First-principles data

HSE06 on r2SCAN geometries run on low-density amorphous InGaZnO4 (5.24 g/cm³), In atom (bonded to 5 O at 2.05 to 2.30 Å), defect-free, quenched sample 2 (remark: such values missed their lab check, which had only other elements; a learned potential made the glass) finished: quadrupole coupling constant C_Q of ¹¹⁵In = 267 MHz